First-principles data

Al7P2AsSb4 in R3m, in the Ga7P2AsSb4 lattice by HSE06 => calculated band gap 1.09 eV
ZrTiPdPtSi2 in I2_12_12_1 by PBEsol => calculated band gap 0.97 eV
NaCdPO4 in I-4, biaxially strained by +3% in the (100) plane by rVV10 => calculated band gap 2.77 eV
Zn2TiSnO6 in R3 by evGW0@r2SCAN => calculated band gap 4.94 eV
SrCaTi2SnO8 in Cm by HSE06 => calculated band gap 4.67 eV
Fr2Na3I2Cl3 in Cm by PBEsol => calculated band gap 3.47 eV
Ga3AlBP5 in R3m by r2SCANh => calculated band gap 1.58 eV
HfAuIn in F-43m, +2% biaxial strain in the (001) plane, other dimensions held by PBE0 => calculated band gap 1.14 eV